First-principles data

At the DFT-PBE level, Zn4Sn2SiGeN8 (space group P1) (remark: doubtful: it includes the strain energy of another functional's geometry) shows an energy relative to the composition-weighted average of Zn2SnSiN4 and Zn2SnGeN4 in their Pc forms of 3.123 meV atom⁻¹.